1. SnO (space group Pmn2_1, #31), under biaxial strain of -2.4% in the (010) plane: rVV10 lowest ω_opt(Γ) (< 0 if imaginary) 93.70 cm-1
2. arsenopyrite-type CoSb2, uniaxial strain ε = -1.2% along [100]: LDA density of states within about 0.4 eV of the Fermi energy 0.268 states/eV per atom
3. Ni3Cu3Sn2 (space group Pm): PBE density of states within about 0.2 eV of the Fermi energy 0.516 states/eV per atom
4. PbS2 (space group I4/mcm), +1% biaxial strain in the (100) plane: PBEsol elastic strain energy 0.769 meV atom⁻¹, half-trace of the in-plane stress tensor (compression negative) 0.587 GPa
5. SnMgO2 (space group P4mm): LDA (VWN) computed lowest direct bandgap 1.890 eV
6. SnPtS4 (space group C2/m), +3% uniaxial strain along [001]: PBE+D3(BJ) d_max from Sn to its first coordination shell 2.606 Å, mean transverse strain ε_trans -1.158 %
7. Cd6SSe3Te2 (space group C2/m, #12): PET-MAD-S 1.6 (machine-learned potential) (remark: without LO-TO splitting) top zone-centre optical mode 220 cm-1
8. RuCoAl (space group Cmcm), +3% biaxial strain in the (001) plane: SevenNet-0 (machine-learned potential) elastic strain energy 17.90 meV atom⁻¹, half-trace of the in-plane stress tensor (compression negative) 6.959 GPa